First-principles data

formula, symmetry, case, theory, result
Zr3GaN2, P6_3/mmc, "phosphorus replacing nitrogen, 1 in 12", r²SCAN, electronic density of states near the Fermi level (within about 0.4 eV) 0.401 states/eV per atom
ordered CdSi0.5Ge0.5P2, I-4, -, PBEsol, V/N 22 A^3/atom